r2SCAN+rVV10 shifted to the HSE06 gap gives NaCaHgSb in F-43m a refractive index at long wavelengths of 4.74, an electronic permittivity of 22.5, a refractive index at 589 nm of 3.67, an onset of direct absorption at 1 per μm of 0.90 eV, a calculated onset above band gap of 0.23 eV and an onset of direct absorption at 10 per μm of 1.18 eV. r2SCAN gives the 193Ir nuclear gamma resonance (NGR) spectrum of BaCa₂LaIr in P4/mmm an isomer shift against Ir metal (Ir) of 2.86 mm/s. r2SCAN predicts that CaLa₂Sn₉ in P4/mmm has a colour CIELAB (L*) of 89, a colour CIELAB (a*) of 1, a colour CIELAB (b*) of 4 and a colour CIELAB (C*) of 4. r2SCAN predicts that β-barium fluorozirconate has a bulk modulus of 64 GPa. r2SCAN+rVV10 shifted to the HSE06 gap predicts that CsGdCdS₃ in Cmcm has a refractive index at long wavelengths of 2.18, an electronic permittivity of 4.74, a refractive index at 589 nm of 2.27, a birefringence at long wavelengths of 0.105, a birefringence at 589 nm of 0.127 and a Abbe number of 17. r2SCAN predicts that Pd₅BiTe in P4/mmm has an electrons per atom (filled shells, Te 5s) of 1.7, a band centre from the Fermi level (filled shells, Te 5s) of -12.97 eV, an electrons per atom (filled shells, Te 5p) of 4.0 and a band centre from the Fermi level (filled shells, Te 5p) of -5.16 eV. HSE06 predicts that Ba₃CaPb₂O₆ in P-3m1 has a calculated least direct gap of 3.62 eV, a calculated band gap with spin-orbit coupling of 3.20 eV and a calculated least direct gap with spin-orbit coupling of 3.50 eV. r2SCAN predicts that Ca₃Ag₃P in Cmcm has a width of hyperbolic range of 0.38 eV and a mean interband ε2 from 800 to 2500 nm of 21. r2SCAN+U shifted to the HSE06 gap predicts that Ba₂LaCu₂CoO₇ in Pmmm has a refractive index at 589 nm (along a) of 3.28, a refractive index at 589 nm (along b) of 3.68 and a refractive index at 589 nm (along c) of 3.57. r2SCAN gives SrNiIr in Imma a nearest neighbours (Ir–Ir) of 2.63 Å, a nearest neighbours (Ni–Ir) of 2.67 Å and a nearest neighbours (Sr–Ni) of 3.09 Å. r2SCAN+rVV10 gives C₃H₈ClNO₂ in P2₁/c a mean Bader charge (C) of 0.79 e, a mean Bader charge (H) of 0.24 e, a mean Bader charge (O) of -1.20 e, a mean Bader charge (N) of -1.16 e and a mean Bader charge (Cl) of -0.76 e. r2SCAN+U predicts that MgNiO₂ in P4/mmm has a nearest neighbours (Mg–O) of 2.09 Å and a nearest neighbours (Ni–O) of 2.09 Å.